Q: What does HSE give for Pb2SnS3 (space group Imm2, #44)?
A: The calculated least direct gap is 0.38 eV, the calculated band gap with spin-orbit coupling is 0.06 eV and the calculated least direct gap with spin-orbit coupling is 0.06 eV.